Simulation summary

Formula, Symmetry, System, Functional, Remark, Result, experiment
tetragonal Al2BiAs, I-42d, -, r2SCAN+rVV10 and r2SCAN, -, maximum longitudinal piezoelectric stress coefficient 0.17 C m⁻²; largest longitudinal piezoelectric modulus d 1.9 pC/N; highest piezoelectric d constant for shear deformation 3.5 pC/N; abs(dh) 0.0 pC/N; highest longitudinal piezoelectric coefficient g 16.4 mV m/N; maximum piezoelectric coupling k² for the thickness mode 0.2 %, -
LuRhO3 perovskite, -, -, DFT-r2SCAN, -, highest polar LO phonon frequency 670 cm-1, -
trigonal LaTiSbO6, P312, 600 K, DFT-r2SCAN, -, "a-axis lattice thermal conductivity of a single 100 nm grain 2.5 W m-1 K-1; single-grain lattice thermal conductivity κl (b axis, 100 nm grain) 2.5 W m-1 K-1; lattice thermal conductivity along the c axis within a single 100 nm grain 2.0 W m-1 K-1", -
monoclinic zirconium triselenide (ZrSe3), P21/m, -, DFT-r2SCAN, -, hole effective mass in the Fröhlich model 0.82 m_e; electron Fröhlich mass 0.75 m_e, -
monoclinic KZn(BH4)Cl2, P21/m, free carriers (electrons), HSE06 with spin–orbit coupling, -, "Seebeck coefficient (1e+18 cm⁻³ doping, 900 K) -569 μV/K; Seebeck coefficient (1e+19 cm⁻³ doping, 900 K) -372 μV/K; Seebeck coefficient (1e+20 cm⁻³ doping, 900 K) -186 μV/K; Seebeck coefficient (1e+21 cm⁻³ doping, 900 K) -65 μV/K", -
hexagonal tungsten trioxide, P6/mmm, -, r2SCAN with spin–orbit coupling, "The undoped crystal's own electrons and holes change the coefficient by 10 μV/K or more up to 10¹⁸ per cm³ at 600 K and up to 10¹⁹ at 900 K, and the second set's often at heavier doping and lower temperature too. Those values, of which some even have their sign reversed, hang on the gap, and on giving electrons and holes the same relaxation time. r2SCAN usually makes a gap too narrow. HSE06 gives these bands a gap of 1.68 eV", "intrinsic σ/τ along the a axis at 600 K 0.0018 ×10¹⁸ per Ω m s; intrinsic σ/τ along the a axis at 900 K 0.063 ×10¹⁸ per Ω m s; conductivity-to-relaxation-time ratio (undoped, c direction, 600 K) 0.0055 ×10¹⁸ per Ω m s; conductivity-to-relaxation-time ratio (undoped, c direction, 900 K) 0.19 ×10¹⁸ per Ω m s", -
trigonal CaMg2SbAs, P3m1, -, DFT-r2SCAN, signs depend on the cell's orientation, second-harmonic generation coefficient d33 -12.1 pm/V; second-harmonic generation coefficient d22 8.43 pm/V; second-harmonic generation coefficient d31 -5.88 pm/V, -
Cu2ZnSnS4, I-4, -, DFT-r2SCAN, -, C11 102 GPa; C12 64.0 GPa; C13 64.7 GPa; C33 104 GPa; C44 45.0 GPa; C66 44.4 GPa, -
orthorhombic lead(II) oxide, -, -, r2SCAN+rVV10, -, heat of formation -1.27 eV per atom, "formation enthalpy -218 kJ/mol (298 K, yellow form)"
LiFeP2O7, P21, -, r2SCAN+U, -, max. phonon frequency 1251 cm-1; highest zone-center longitudinal optical phonon frequency 1242 cm-1; phonon band center 507 cm-1; θD (from mean phonon frequency) 972 K; largest gap in the vibrational density of states (VDOS) 151 cm-1; zero-point energy 94.2 meV/atom, -
tetragonal Ag2MgSiS4, I-42m, -, DFT-r2SCAN, -, max. phonon frequency 544 cm-1; highest zone-center longitudinal optical phonon frequency 543 cm-1; phonon band center 224 cm-1; θD (from mean phonon frequency) 429 K; largest gap in the vibrational density of states (VDOS) 81 cm-1; zero-point energy 41.6 meV/atom, -
ZrNBr, Pmmn, at 300 K, r2SCAN+rVV10, -, median speed of the phonons responsible for heat conduction along the easiest heat-flow direction 2.7 km/s; median lifetime of heat-carrying phonons along the direction of highest thermal conductivity 6.2 ps, -